{"compound": "reaction AlH(CH3)2* → AlH(CH3)* + CH3* on Al/Ni-terminated NiAl(110) precovered with 3.0 (EtCp) per nm²", "system": "slab area 1.64 × 10⁻¹⁴ cm² per cell", "method": "rev-vdW-DF2", "remark": "this method missed its lab check on clean surfaces' barriers; the saddle has no imaginary mode on a rigid slab", "activation energy from the adsorbed reactant [eV]": 0.52}
{"compound": "reaction Ni(CH2CHCH2)(Cp)* → Ni(CH2CCH2)(Cp)* + H* on Ni-terminated δ-Ni2Si(100) (axes b < a < c) precovered with 4.8 I per nm²", "system": "slab area 1.05 × 10⁻¹⁴ cm² per cell", "method": "optB88-vdW//rev-vdW-DF2", "remark": "the same calculation in rev-vdW-DF2 missed its lab check on clean surfaces' barriers; the barrier may be too high, as the path starts above the reactants' lowest state; the layer rearranges into a higher form than its reference, and a lower one may exist; a lower path may have been missed", "activation energy from the adsorbed reactant [eV]": 1.26}
{"compound": "reaction Ru(PhEt)(chd)* → Ru(chd)* + PhEt* on Ru(10-15) precovered with 5.9 O per nm²", "system": "1.69 nm² cell, PhEt: ethylbenzene, chd: 1,3-cyclohexadiene", "method": "optB88-vdW//rev-vdW-DF2", "remark": "the same calculation in rev-vdW-DF2 missed its lab check on clean surfaces' barriers; a bond is so stretched that an adsorbate may be little more than its pieces; the layer rearranges into a higher form than its reference, and a lower one may exist; the search may have missed a lower arrangement of the layer; the top lies below the separated reactants or products", "activation energy from the adsorbed reactant [eV]": -0.09}
{"compound": "the reaction PH3* → PH2* + H* on Si-terminated hexagonal MoSi2(10-11)", "method": "rev-vdW-DF2", "remark": "this method missed its lab check", "activation energy from the adsorbed reactant [eV]": 0.46, "energy of the activated complex relative to the reactant in the gas phase [eV]": -0.55}
{"compound": "reaction Co(iPr-dad)* → Co(CH3CH(CH3)NCHCNCH(CH3)CH3)* + H* on Co/Si-terminated CoSi2(110)", "system": "iPr-dad: 1,4-diisopropyl-1,4-diazabutadiene", "method": "r2SCAN+rVV10//rev-vdW-DF2", "remark": "the same calculation in rev-vdW-DF2 missed its lab check; the barrier may be too low, as DFT didn't follow the whole path; the barrier may be far too high, as the path may not begin at the reactant's lowest pose", "activation energy from the adsorbed reactant [eV]": 0.89}
{"compound": "reaction Rh(Me-amd)(CO)2* → Rh(Me-amd)(CO)* + CO* on Rh(111) precovered with 10.2 H per nm²", "system": "1.57 nm² cell, Me-amd: N,N'-dimethylacetamidinate", "method": "optB88-vdW//rev-vdW-DF2", "remark": "the same calculation in rev-vdW-DF2 missed its lab check on clean surfaces' barriers; a ligand is bound by another atom than usual", "activation energy from the adsorbed reactant [eV]": 0.08}
{"compound": "reaction Cu(Me-amd)* → Cu* + Me-amd* on Al-terminated θ-CuAl2(001) precovered with 16.4 H per nm²", "system": "1.46 nm² cell, Me-amd: N,N'-dimethylacetamidinate", "method": "RPBE//rev-vdW-DF2", "remark": "the surface itself rearranges; the layer rearranges into a higher form than its reference, and a lower one may exist; an adsorbed state may be short-lived; it may split as it lands; the saddle has no imaginary mode on a rigid slab; the search may have missed a lower arrangement of the layer; may include a further rebuilding of the surface", "activation energy from the adsorbed reactant [eV]": 0.20}
{"compound": "surface step Ni(PF3)4(ads) → Ni(PF3)3(ads) + PF3(ads) on Ni/Si-terminated NiSi(111) with a preadsorbed I coverage of 3.9 nm⁻²", "system": "slab area 1.54 × 10⁻¹⁴ cm² per cell", "method": "rev-vdW-DF2", "remark": "this method missed its lab check on clean surfaces' barriers", "activation energy from the adsorbed reactant [eV]": 1.08, "energy of the activated complex relative to the reactant in the gas phase [eV]": 0.54}
{"compound": "splitting of chemisorbed CHC into adsorbed C2 and a hydrogen adatom on Al-terminated Ni2Al3(10-11)", "method": "optB88-vdW//rev-vdW-DF2", "remark": "the same calculation in rev-vdW-DF2 missed its lab check", "activation energy from the adsorbed reactant [eV]": 0.98}
{"compound": "SiH(CH3)3* dissociation to Si(CH3)3* + H* on CH3/Mo(110) with 7.1 CH3 species/nm²", "system": "slab area 1.12 × 10⁻¹⁴ cm² per cell", "method": "r2SCAN+rVV10//rev-vdW-DF2", "remark": "the same calculation in rev-vdW-DF2 missed its lab check on clean surfaces' barriers", "activation energy from the adsorbed reactant [eV]": 0.39}
{"compound": "reaction AlH3(N(CH3)3)* → AlH3* + N(CH3)3* on Al/Rh-terminated RhAl(110) precovered with 15.8 Al per nm²", "system": "slab area 1.01 × 10⁻¹⁴ cm² per cell", "method": "rev-vdW-DF2", "remark": "this method missed its lab check on clean surfaces' barriers; the surface itself rearranges; an adsorbed state may be short-lived; the barrier may be too high, as the path starts above the reactants' lowest state", "activation energy from the adsorbed reactant [eV]": 0.82}
{"compound": "the reaction CNH* → CN* + H* on Si/Ti-terminated Ti5Si3(0001)", "method": "RPBE//rev-vdW-DF2", "remark": "the program warned about an electronic state; an adsorbed atom has sunk below the surface", "activation energy from the adsorbed reactant [eV]": 0.02}